{"compound": "amorphous SiO₂ with 4.1 OH/nm²", "system": "band of the rock of CH3 bonded to N (the lower in wavenumber of 2 such; 3 modes per cell) at the reacting site after the step O-H* + SiMe3(NMe2) → O-SiMe2(NMe2)* + CH4, A_cell = 1.5 nm²", "method": "r2SCAN+rVV10", "remark": "one small patch, and a learned potential made the glass; noisy force constants; the product may have lower forms", "contrib. of named motion to band [%]": 52}